RPBE run on rubidium chloride in Pm-3m, No. 221, +3.6% [110] uniaxial strain, lateral dimensions fixed finished: energy relative to the unstrained cell = 2.929 meV/atom, uniaxial stress, positive in tension = 0.725 GPa
PBE run on InGaAlN₃ in P3m1, No. 156 (remark: without LO-TO splitting) finished: top optical phonon = 723 cm-1